Calculated properties

compound  space group  theory  density [g/cm³]  mean distance to the nearest neighbour [Å]  lattice constant a [Å]  lattice constant c [Å]  mean distance from the Ru site to its 12 nearest neighbours [Å]
tetragonal Ni2Mo3Ru3  No. 99  DFT-r2SCAN  10.83  2.600  3.768  7.651  2.650